Computed values

With DFT-r2SCAN, we obtain for a (101)-oriented surface of Fe₄CoAl (space group P4/mmm) (10.7 Å film) a surface energy of 2.32 J m⁻².

With DFT-HSE06, we obtain for a (100)-oriented surface of AuCu₃ (space group I4/mmm) (7.4 Å film) (remark: doubtful: it includes the strain energy of another functional's geometry) a surface energy of 1.28 J m⁻².

With DFT-PBEsol, we obtain for the (10-10) surface of Mg3Y3Au2Cu (space group P-62m) (13.0 Å film) a surface energy of 1.33 J m⁻².

With rev-vdW-DF2, we obtain for the (100) surface of BaIrNiAs2 (space group I-4m2) (6.0 Å film) (remark: doubtful: it includes the strain energy of another functional's geometry) a surface energy of 0.93 J m⁻².

With DFT-PBEsol, we obtain for a (100)-oriented surface of Ga₃N₂P (space group C2) (10.1 Å film) a surface energy of 0.97 J m⁻².

With r²SCAN+rVV10, we obtain for a (010)-oriented surface of Sr₂Ni₂Sn₂N (space group C2/m) (6.2 Å film) a surface energy of 1.20 J m⁻².

With HSE12s, we obtain for a (101̄0)-oriented surface of Ti₃Nb₃Ge₂Si (space group P6̄2m) (17.7 Å film) (remark: doubtful: it includes the strain energy of another functional's geometry) a surface energy of 2.40 J m⁻².

Calculations on a (100)-oriented surface of CoSi (space group Pnma) (10.6 Å film) with DFT-HSE06 (remark: doubtful: it includes the strain energy of another functional's geometry) yield a surface energy of 2.24 J m⁻².

Calculations on a (010)-oriented surface of Hf₂Se₃ (space group P2₁/m) (7.3 Å film) with r²SCAN+D3(BJ) yield a surface energy of 1.02 J m⁻².

Calculations on the (11-20) surface of CoOsF6 (space group R-3) (13.0 Å film) with r²SCAN+rVV10 (remark: doubtful: the reference from which the result counts may be unsound) yield a surface energy of 0.92 J m⁻².

Calculations on the (001) surface of K2HgCl4 (space group C2/m) (20.6 Å film) with MACE-MPA-0+D3(BJ) (machine-learned potential) yield a surface energy of 0.20 J m⁻².

With DFT-HSE06, we obtain for a (101)-oriented surface of RuIrCu (space group P4/nmm) (10.4 Å film) (remark: doubtful: it includes the strain energy of another functional's geometry) a surface energy of 2.66 J m⁻².

Calculations on a (112̄0)-oriented surface of SrGa₂Si₂ (space group P3̄m1) (8.4 Å film) with DFT-r2SCAN yield a surface energy of 0.69 J m⁻².

Calculations on the (100) surface of Ni4Cu3Zn (space group I4/mmm) (4.0 Å film) with r²SCAN+rVV10 yield a surface energy of 2.14 J m⁻².

Calculations on a (110)-oriented surface of CsAlSe₂ (space group Ama2) (13.8 Å film) with PET-MAD-S 1.6+D3(BJ) (machine-learned potential) yield a surface energy of 0.52 J m⁻².

Calculations on a (100)-oriented surface of Au₈Al (space group C2/m) (4.4 Å film) with DFT-r2SCAN yield a surface energy of 1.08 J m⁻².